Compound	Space group	Functional	Result
orthorhombic CaCuF₄	Pnc2	r2SCAN	calculated density 3.99 g/cm3
orthorhombic Cr₂PdPt₅	Pbam	r2SCAN	average partial charge on chromium by Bader partitioning 1.17 e; average partial charge on palladium by Bader partitioning -0.15 e; average partial charge on platinum by Bader partitioning -0.44 e
tetragonal Ti₄SnSb₂	I4̄2d	r2SCAN	3d orbital population per Ti atom (occupied states) 3.0; centroid of the occupied Ti 3d PDOS (E_F = 0) -1.75 eV; 5s orbital population per Sn atom (occupied states) 1.4; centroid of the occupied Sn 5s PDOS (E_F = 0) -8.10 eV; 5p orbital population per Sn atom (occupied states) 3.2; centroid of the occupied Sn 5p PDOS (E_F = 0) -2.86 eV
trigonal KBiMgF₆	P3̄1c	r2SCAN shifted to the HSE06 gap	RI at 589 nm (polarization ⊥ c) 1.54; refractive index n_c at 589 nm 1.49
trigonal CsLa(SO₄)₂	P3̄	r2SCAN shifted to the HSE06 gap	refractive index n (λ → ∞) 1.54; optical dielectric constant 2.36; index of refraction at 589 nm 1.55; optical anisotropy Δn in the long-wavelength limit 0.018; optical birefringence at 589 nm 0.018; constringence 75
tetragonal double perovskite Sr₂CaWO₆	-	r2SCAN shifted to the HSE06 gap	RI at 589 nm (polarization ⊥ c) 2.06; refractive index n_c at 589 nm 2.07
orthorhombic Mg₃Fe₂O₇	Cmc2₁	r2SCAN+U	c-axis electron effective mass 10 m_e; electron mass parallel to the a-axis 17 m_e; electron effective mass along the b axis 47 m_e
triclinic HfMn₁₁B	P1	r2SCAN	local magnetic moment on Hf -0.11 μ_B